When thermal ALD of Ni2Al3 on Al-terminated Ni2Al3(10-11) from Ni(PF3)4, then Al(CH3CH(CH2)CH3)3 (doses: 10 Pa for 2 s then 100 Pa for 10 s, with 5 s purges) is calculated with a mean-field microkinetic model on r2SCAN+rVV10//rev-vdW-DF2 (worse than guessing on published processes) (remark: this model missed its lab check; the cycles deposit an excess of the co-reactant's metal, with solid Al4C3 favoured; the co-reactant alone keeps depositing its own metal), the net Al growth per cycle (400 °C) is 290000 atoms/nm² and the net Ni growth per cycle (400 °C) is 0.00 atoms/nm².

We ran a mean-field microkinetic model on RPBE//rev-vdW-DF2 (worse than guessing on published processes) on thermal-mode ALD of NiAl, step 1 NiCl2, step 2 Al(CH3)3, step 3 H2, on the Al-terminated NiAl(100) growth surface (doses: 10 Pa for 2 s then 100 Pa for 10 s then 100 Pa for 10 s, with 5 s purges) (remark: this model missed its lab check; growth may be false or begin too cold, as the functionals may put it too far downhill; growth from the precursor alone may be false; saturation is unsure, as dense layers rebuild the surface; self-limited growth, with solid C favoured; the amount may depend on the film's assumed reach) and found that its net Al growth per cycle (300 °C) is 15 atoms/nm², its net Ni growth per cycle (300 °C) is 14 atoms/nm², its net Al growth per cycle (400 °C) is 20 atoms/nm² and its net Ni growth per cycle (400 °C) is 16 atoms/nm².